{"compound": "gaseous Si(nPr)(OMe)", "system": "name: methoxo(propyl)silicon", "method": "ωB97X-D3(BJ)", "Si-C distance (center to ligand) [Å]": 1.894, "Si-O distance [Å]": 1.656, "C-Si-O angle [degrees]": 99}
{"compound": "intermediate in the aqueous cleavage of the Si-C bond of Si(OH)2F-CH3 (a cluster model of a low-k organosilicate) by OH⁻", "system": "3 further explicit waters, etchant at 1 mol/L, associative path; at this point: adduct", "method": "B3LYP-D4/C-PCM", "Si-C distance (bond to the leaving group) [Å]": 1.880}
{"compound": "transition structure for formation of RhH(CH2CHCH2)2 and Si(CH2CHCH2)(CH3)3 via gas-phase ligand exchange of Rh(CH2CHCH2)3 with SiH(CH3)3", "system": "singlet path", "method": "ωB97X-D3(BJ)", "Si-C distance (forming bond) [Å]": 2.22, "Si-C Mayer bond order (forming bond)": 0.55}
{"compound": "second transition state in the aqueous cleavage of the Si-C bond of SiF3-CH3 (a cluster model of a low-k organosilicate) by HF", "system": "6 further explicit waters, etchant at 1 mol/L, associative path; at this point: Si-O forms", "method": "B3LYP-D4/C-PCM", "Si-C distance (bond to the leaving group) [Å]": 1.886, "magnitude of the imaginary frequency [cm-1]": 74, "Si-O distance (forming bond) [Å]": 2.481, "angle between the forming bond and the bond to the leaving group [degrees]": 84}
{"compound": "second intermediate in the aqueous cleavage of the Si-C bond of Si(OH)3-CH2SiH3 (a cluster model of SiC or SiCO) by acid hydrolysis with H3O⁺", "system": "3 further explicit waters, etchant at 1 mol/L, dissociative path; at this point: with the bond broken and nothing in its place", "method": "B3LYP-D4/C-PCM", "Si-C distance (bond to the leaving group) [Å]": 3.908}
{"compound": "gaseous SiMe(NH2)3", "system": "name: triamino(methyl)silane", "method": "ωB97X-D3(BJ)", "Si-C distance [Å]": 1.868, "Si-N distance (center to ligand) [Å]": 1.725, "smallest C-Si-N angle [degrees]": 105, "largest C-Si-N angle [degrees]": 119, "smallest N-Si-N angle [degrees]": 103, "largest N-Si-N angle [degrees]": 121}
{"compound": "reactant-complex minimum on the gas-phase potential energy surface for Al(CH3)3 + SiH(OSiH3)3 → AlH(CH3)2 + Si(CH3)(OSiH3)3", "system": "singlet; second reactant: a molecular model of a hydride; surface modeled: silica", "method": "ωB97X-D3(BJ)", "Si-C distance (bond that the reaction forms) [Å]": 3.27, "Si-C Mayer bond order (bond that the reaction forms)": 0.07}
{"compound": "transition structure for formation of GaH(CH3)2 and SiHCl2CH3 via gas-phase ligand exchange of Ga(CH3)3 with SiH2Cl2", "system": "singlet path", "method": "ωB97X-D3(BJ)", "Si-C distance (forming bond) [Å]": 2.22, "Si-C Mayer bond order (forming bond)": 0.60}
{"compound": "intermediate in the aqueous cleavage of the Si-C bond of Si(OH)3-CH3 (a cluster model of a low-k organosilicate) by NH2O⁻", "system": "3 further explicit waters, etchant at 1 mol/L, associative path; at this point: adduct", "method": "B3LYP-D4/C-PCM", "Si-C distance (bond to the leaving group) [Å]": 1.885}
{"compound": "gas-phase insertion reaction of SiH2 with SiH(CH3)3 giving CH3SiH2SiH(CH3)CH3", "method": "ωB97X-D3(BJ)", "Si-C distance (reacting bond in the first reactant) [Å]": 1.87, "Si-C Mayer bond order (reacting bond in the first reactant)": 1.11, "Hirshfeld charge on the Si in the first reactant [e]": 0.36}
{"compound": "the intermediate in the aqueous cleavage of the Si-C bond of SiF3-CH2SiH3 (a cluster model of SiC or SiCO) by HF", "system": "3 further explicit waters, etchant at 1 mol/L, associative path; at this point: adduct", "method": "B3LYP-D4/C-PCM", "Si-C distance (bond to the leaving group) [Å]": 1.858}
{"compound": "second transition state in the aqueous oxidation of the Si-C bond of Si(OH)3-CH2SiH3 (a cluster model of SiC or SiCO) by HO2⁻", "system": "3 further explicit waters, etchant at 1 mol/L, multistep oxidation; at this point: C-O forms, Si-C breaks, O-O breaks and H transfer", "method": "B3LYP-D4/C-PCM", "Si-C distance (bond to the leaving group) [Å]": 2.117, "magnitude of the imaginary frequency [cm-1]": 538}
{"compound": "the transition state of the gas-phase ligand exchange Ru(CH3)Cp(CO)2 + SiH2Cl2 → RuCpCl(CO)2 + SiH2ClCH3", "system": "singlet path", "method": "ωB97X-D3(BJ)", "Si-C distance (forming bond) [Å]": 1.88, "Si-C Mayer bond order (forming bond)": 1.04}
{"compound": "intermediate in the aqueous cleavage of the Si-C bond of SiF3-CH3 (a cluster model of a low-k organosilicate) by OH⁻", "system": "6 further explicit waters, etchant at 1 mol/L, associative path; at this point: adduct", "method": "B3LYP-D4/C-PCM", "Si-C distance (bond to the leaving group) [Å]": 1.868, "Si-O distance (new bond) [Å]": 1.671, "angle between the new bond and the bond to the leaving group [degrees]": 124}
{"compound": "gaseous SiMe(NCO)⁻", "system": "doublet, anion of: (isocyanato)(methyl)silicon", "method": "ωB97X-D3(BJ)", "Si-C distance (center to ligand) [Å]": 1.946, "Si-N distance [Å]": 1.843, "C-Si-N angle [degrees]": 95}
{"compound": "gaseous SiMeI⁻", "system": "doublet, anion of: iodo(methyl)silicon", "method": "ωB97X-D3(BJ)", "Si-C distance [Å]": 1.943, "Si-I distance [Å]": 2.629, "C-Si-I angle [degrees]": 94}